First-principles data

amorphous form of InGaZnO4, O atom (bonded to 1 In, 1 Ga and 1 Zn; to 1 In, 1 Ga and 2 Zn without the defect; 3.64 Å from the defect) at interstitial H (charge -1; as a hydroxyl; nearest metals Ga at 2.6 Å, Zn at 2.6 Å, Zn at 2.7 Å, In at 3.0 Å and Ga at 3.2 Å) / r2SCAN (remark: not checked against measurements; a learned potential made the glass; it may ionize in a larger cell; metals trap two of the electrons, and in HSE06 such forms are almost never as stable as charge +1; includes a lasting rearrangement of the glass; without the cell's charged background, about 0.2 eV higher per unit of positive charge; with the core hole its sign may differ) / initial-state O 1s binding-energy shift (relative to its element's mean in the defect-free film) -0.56 eV / initial-state O 1s binding-energy shift (relative to the same atom without the defect) -0.75 eV